Simulation summary

| Formula | Symmetry | System | Method | Remark | Result |
|---|---|---|---|---|---|
| 4H-SiC | P63mc | Pd_Si defect, 4H polytype, charge -1, spin 3/2, on the hexagonal site of Si, about C3v symmetry, nucleus: C with 3 Si at 1.84 Å and 1 Pd at 2.08 Å, 2.08 Å from the atom with the most spin, mean of 3 alike | DFT-HSE06 | - | isotropic ¹³C hyperfine coupling a 14.2 MHz; axial ¹³C hyperfine coupling b (A∥ = a + 2b) 8.46 MHz; net spin on the atom (in its Voronoi cell) 0.320 electrons; net s spin on the atom (in its PAW sphere) 0.011 electrons; net p spin on the atom (in its PAW sphere) 0.162 electrons |
| cubic diamond (C) | - | (Mg_C + S_C) complex, charge -1, spin 1/2, about Cs symmetry, nucleus: C with 4 C at 1.47 to 1.57 Å, 2.89 Å from the atom with the most spin, mean of 2 alike | PBEsol on HSE06 geometries | this charge is never the stable one; probably depends on the cell's size | isotropic ¹³C hyperfine coupling a 31.9 MHz; axial ¹³C hyperfine coupling b (A∥ = a + 2b) 0.34 MHz; net spin on the atom (in its Voronoi cell) 0.006 electrons |